DFT results

r2SCAN gives neutral S on the Pb site (S_Pb) (site 1 of 6) in triclinic Pb6SnS3Se4 in P1 (28 atoms per supercell, pure elements as reference) a formation energy of 2.21 eV.
r2SCAN+SOC predicts that a Ta-for-Sr substitution (Ta_Sr) in orthorhombic SrHgPb in Cmc21 (1/8 substitution) has a density of states within about 0.4 eV of the Fermi energy of 0.361 states/eV per atom.
BEEF-vdW gives a (100) film of Mn2Pt5Zn (parent-cubic {110} orientation, with a thickness of about 8 Å) a density of states within about 0.2 eV of the Fermi energy of 0.677 states/eV per atom, a near-EF spin polarization of 8.06 % and a maximum atom-resolved spin moment of 4.029 μB.
HSE06 gives rhombohedral MgLa3Zn4(10-10) surface in R-3m (film 5.8 angstroms in thickness) a calculated bandgap energy of 0.00 eV.
r2SCAN gives a neutral vacancy on the Ga sublattice (V_Ga) (site 8 of 8) in monoclinic In2Ga8P5Sb5 in Cm (40 atoms per supercell, pure elements as reference) a formation energy of 1.69 eV.
r2SCAN gives a (010) film of SrRuSi2 (around 8 Å in thickness, indices relative to the ordered structure's axes, outermost Ru exchanged for Co) a density of states within about 0.2 eV of the Fermi energy of 0.514 states/eV per atom.
r2SCAN-L gives a neutral S-on-Pt antisite (next to 6 S) in HfPt2S3Se3 in P3m1 (36-atom cell, from the pure elements) (remark: doubtful: it includes the strain energy of another functional's geometry) a formation energy of 2.90 eV.
PBEsol predicts that monoclinic Mg2CdO3 in Cc has a cell volume per atom of 13.1 Å³ per atom.
Measurements on undoped ZnGeAs2 (chalcopyrite, I-42d) find a band gap of 1.15 eV (at Γ). HSE06 gives an Ag-for-Ge substitution (Ag_Ge) in chalcopyrite ZnGeAs2 (1/8 substitution) a calculated widest band gap in the vicinity of the Fermi level of 0.451 eV and a calculated energy gap between occupied and unoccupied states of 0.000 eV.
PET-OMat-S+D3(BJ) (machine-learned potential) predicts that the (110) surface of Ba4Bi2S in C2/m (8.9 Å film) has a specific surface energy of 0.48 J m-2.
PBEsol predicts that neutral Ga on the Ni site (Ga_Ni) in tetragonal UNiGa5 in P4/mmm (28 atoms per supercell, pure elements as reference) (remark: not the ground state) has a formation energy of 1.84 eV.
HSE06 predicts that tetragonal Rh2AgZn3(1 1 0) surface in P4/mmm (film 8.6 angstroms in thickness) has a density of states within about 0.2 eV of the Fermi energy of 0.310 states/eV per atom.
vdW-DF2 gives orthorhombic Ta2SnSe4(1 0 0) surface in Imm2 (film 5.1 angstroms in thickness) (remark: doubtful: it includes the strain energy of another functional's geometry) a specific surface energy of 0.44 J m-2.
PBEsol predicts that rhombohedral Nb7Fe6(10-11) surface in R-3m (film 4.2 angstroms in thickness) has a total magnetic moment per atom of 0.53 μB/atom.
r2SCAN predicts that orthorhombic YGa4(1 0 0) surface in Imma (film 8.8 angstroms in thickness) has an E_vac − EF of 4.01 eV.
HISS+SOC gives the (100) surface of BeZnSn2As4 in I-4 (8.6 Å film) a CBM depth below vacuum of 3.87 eV.